Simulation summary

crystal; case; theory; remark; isotropic ¹⁷O hyperfine coupling [MHz]; principal ¹⁷O hyperfine value (smallest in size) [MHz]; principal ¹⁷O hyperfine value (middle in size) [MHz]; principal ¹⁷O hyperfine value (largest in size) [MHz]
amorphous InGaZnO4 (cooled at 3 K/ps); "O atom (neighbours Ga at 1.85 Å (which has 5 O), Zn at 2.07 Å (5 O), In at 2.12 Å (6 O); H at 2.16 Å; 2.16 Å from the defect) at interstitial H (charge 0; as H on metal; nearest metals Zn at 1.8 Å, Ga at 2.2 Å, Zn at 2.4 Å, Zn at 2.6 Å and Ga at 2.7 Å)"; LAK on r²SCAN geometries; "a learned potential made the glass; this form is never the stable one in HSE06"; -44.0; -16.2; -17.0; -98.8